Formula, Space group, Method, Lowest optical phonon at the zone centre (negative if imaginary) [cm⁻¹]
MnAu2Ga, Fm-3m, MACE-MPA-0 (machine-learned potential), 76.04